Calculated properties

HSE06 ΔSCF on r²SCAN+rVV10 geometries run on non-crystalline Si₃N₄ functionalized with NH₂ at 4.3 groups/nm² and NH at 4.3 groups/nm², Cl atom (bonded to Ta; accepting an H bond from N; one of 5 alike) of intact adsorbed TaCl5, θ = 0.86 nm⁻² (remark: its lab check passed, but had no case like this; one small patch, and a learned potential made the glass; the surface is metastable, as it has a lower form; a bond of the surface opens) finished: core-level Cl 2p3/2 binding energy (from the vacuum level of the adsorbate-free surface, calibrated to one measured line) = 202.58 eV